bare GaAs(110), surface As atom (bonded to Ga, and to 2 O of the adsorbate; 1.4 Å above the adsorbate-free surface's top heavy atom) beside reacted O3 (split into O2 (on As and Ga) and O (on Ga)), coverage 0.74 per nm² | r2SCAN ΔSCF on r2SCAN+rVV10 geometries (remark: its lab check passed, but had no case like this; its calibration, in a metal, may not carry over; other products may be lower; less sure, as electrons probably drifted into a level that the hole pulls down) | BE(As 3d5/2) relative to E_vac of the surface prior to adsorption (single-line experimental calibration): 47.60 eV